When Ba2AuGa3 (Fmmm) is calculated with DFT-r2SCAN, the reflectance at a wavelength of 450 nm is 36 %, the reflectance at a wavelength of 550 nm is 50 %, the reflectance at a wavelength of 633 nm is 56 % and the reflectance at a wavelength of 650 nm is 56 %.

When In4Rh2LaCa (Amm2) is calculated with DFT-r2SCAN, the reflectance at a wavelength of 450 nm is 48 %, the reflectance at a wavelength of 550 nm is 46 %, the reflectance at a wavelength of 633 nm is 50 % and the reflectance at a wavelength of 650 nm is 50 %.

When AlAg2Mg2 (Immm) is calculated with DFT-r2SCAN, the reflectance at a wavelength of 450 nm is 72 %, the reflectance at a wavelength of 550 nm is 61 %, the reflectance at a wavelength of 633 nm is 60 % and the reflectance at a wavelength of 650 nm is 61 %.

We ran DFT-r2SCAN on IrRh2W (Amm2) and found that its reflectance at a wavelength of 450 nm is 64 %, its reflectance at a wavelength of 550 nm is 62 %, its reflectance at a wavelength of 633 nm is 61 % and its reflectance at a wavelength of 650 nm is 60 %.